First-principles data

## dissociation of adsorbed MoOF4 into adsorbed MoF4 and O on B-precovered Mo(110) (23.2 B atoms per nm²), supercell area of 1.12 nm²
RPBE//rev-vdW-DF2 results
remark: DFT didn't follow the whole path
transition-state level on the energy profile, with the gas-phase reactant as zero: 0.85 eV
change in apparent activation energy relative to the clean surface, both measured from the gas phase: 2.76 eV

## elementary step CH3CH(CH3)OH* → CH3CH(CH3)O* + H* on C2H5-covered Ru(0001) with 4.9 preadsorbed C2H5 per nm², supercell area of 1.02 nm²
optB88-vdW//rev-vdW-DF2 results
remark: the same calculation in rev-vdW-DF2 missed its lab check on clean surfaces' barriers; the layer has a lower arrangement that the search missed; the search may have missed a lower arrangement of the layer; any barrier to entering the layer is left out
transition-state level on the energy profile, with the gas-phase reactant as zero: -0.04 eV